## OH-terminated amorphous HfO$_{2}$ (6.7 OH nm⁻²), reaction [C8H17O3P]H* + HfCp(NMe2)3 → [C8H17O3P]Hf(C5H5)(NMe2)2* + HNMe2 (HfCp(NMe2)3 = (cyclopentadienyl)tris(dimethylamido)hafnium) at a full inhibitor layer of octylphosphonic acid (bound by OctPO3H2 + OH* → PC8H17O3* + H* + H2O; 5.0 per nm²), less one molecule per cell,, 1.19 nm² supercell, gas pressure 10 Pa
transition-state theory on ωB97M-V//r2SCAN+rVV10 results
remark: not checked against measurements; from a constrained structure, not a true saddle; one patch of a glass that a learned potential made; the final products' energy is unknown; the reference layer relaxed to a lower form; with estimated vibrations
log10 of the net rate per site in s⁻¹, ignoring competing reactions (150 °C): -49.4
log10 of the net rate per site in s⁻¹, ignoring competing reactions (250 °C): -41.3
log10 of the net rate per site in s⁻¹, ignoring competing reactions (350 °C): -35.8

## clean ruthenium (0001) surface, reaction Ru(tmm)(CO)3 → Ru(tmm)(CO)2* + CO* (Ru(tmm)(CO)3 = tricarbonyl(trimethylenemethane)ruthenium) at a full inhibitor layer of (dimethylamino)dimethyl(octyl)silane (bound by SiMe2(nOct)(NMe2) → SiC12H28N* + ½ H2; 1.9 per nm²), less one molecule per cell,, 1.57 nm² supercell, gas pressure 10 Pa
transition-state theory on r2SCAN+rVV10 results
remark: not checked against measurements; from a constrained structure, not a true saddle; the rate leaves out the wait in a deeper state, so may be far too fast; the reference layer relaxed to a lower form; the top may be a constrained point on the way into the layer; with estimated vibrations
log10 of the net rate per site in s⁻¹, ignoring competing reactions (150 °C): 4.1
log10 of the net rate per site in s⁻¹, ignoring competing reactions (250 °C): 3.5
log10 of the net rate per site in s⁻¹, ignoring competing reactions (350 °C): 2.9

## α-cristobalite SiO2(101) with 4.9 single silanols per nm², reaction O-H* + Ru(tmm)(CO)3 → O-Ru(CO)3(tmm·H)* (Ru(tmm)(CO)3 = tricarbonyl(trimethylenemethane)ruthenium) at a full inhibitor layer of (dimethylamino)trimethylsilane (bound by SiMe3(NMe2) + H* → SiC3H9* + C2H7N; 2.5 per nm²), less one molecule per cell,, 1.63 nm² cell, gas at 10 Pa
transition-state theory on rev-vdW-DF2//r2SCAN+rVV10 results
remark: not checked against measurements; with estimated vibrations
Arrhenius activation energy of the reaction from the adsorbed state (250 °C): 1.15 eV
log10 of the rate constant of the reaction from the adsorbed state in s⁻¹ (250 °C): 1.0
log10 of the reverse rate constant in s⁻¹ (250 °C): 3.5
log10 of the forward rate per site in s⁻¹, ignoring the reverse reaction (250 °C): -7.4

## clean (100)-oriented TiN surface, reaction Mo(cht)(CO)3 → Mo(cht)(CO)2* + CO* (Mo(cht)(CO)3 = tricarbonyl(cycloheptatriene)molybdenum) at a full inhibitor layer of 3-hexyne (bound by hexyne → C6H9* + ½ H2; 2.8 per nm²), 1.78 nm² supercell, gas pressure 10 Pa
transition-state theory on rev-vdW-DF2//r2SCAN+rVV10 results
remark: not checked against measurements; from a constrained structure, not a true saddle; with estimated vibrations
log10 of the rate constant of the reaction from the adsorbed state in s⁻¹ (250 °C): -8.4

## bare W(110), tetrakis(ethylmethylamido)hafnium adsorbed on a full inhibitor layer of butanethiol (bound by BuSH → C4H9S* + ½ H2; 6.1 per nm²), 1.48 nm² cell
transition-state theory on optB88-vdW//r2SCAN+rVV10 results
remark: not checked against measurements; with estimated vibrations
log10 of the rate constant of molecular desorption in s⁻¹ (150 °C): 12.2

## clean copper (110) surface, reaction C4H9S* → C4H9* + S* at a full inhibitor layer of butanethiol (bound by BuSH → C4H9S* + ½ H2; 5.6 per nm²), 1.08 nm² periodic slab model
optB88-vdW//r2SCAN+rVV10 results
remark: r2SCAN+rVV10 missed its lab check on layers' densities and losses; other bonds change too
activation barrier: 1.18 eV

## Si(100)-(2×1), with one OH and one H on each dimer, and every OH on the same side of the row, MoCl5 adsorbed on a full inhibitor layer of (dimethylamino)trimethylsilane (bound by SiMe3(NMe2) + H* → SiC3H9* + C2H7N; 3.4 per nm²), less one molecule per cell,, 1.18 nm² cell, gas at 10 Pa
transition-state theory on HSE06-D3(BJ)//r2SCAN+rVV10 results
remark: not checked against measurements; an electron may have moved between the precursor and the surface; its electronic state is in doubt; with estimated vibrations
log10 of the equilibrium fractional coverage by the intact molecule, ignoring reactions (400 °C): -4.8